Simulation summary

Cr2B (I4/mcm) | r²SCAN | bulk modulus (K): 313 GPa
Tl₃Ho₅ (No. 193) | r²SCAN | bulk modulus (K): 60 GPa
SrCu₂(BO₃)₂ (strontium copper borate) (No. 140) | r²SCAN | bulk modulus (K): 59 GPa
Mo₂La₂O₇ (No. 58) | r²SCAN+U | bulk modulus (K): 128 GPa
α-VIr (Cmmm) | r²SCAN | bulk modulus (K): 276 GPa
anti-K2NiF4-type Ba₄As₂O | r²SCAN+rVV10 | bulk modulus (K): 44 GPa
Sr4Bi2O (I4/mmm) | r²SCAN+rVV10 | bulk modulus (K): 43 GPa
Bi₂WO₆ (bismuth tungsten oxide) (No. 12) | r²SCAN | bulk modulus (K): 109 GPa
LaNb3O9 (P21/m) | r²SCAN | bulk modulus (K): 134 GPa
MoSn₂O₆ (No. 136) | r²SCAN+U | bulk modulus (K): 219 GPa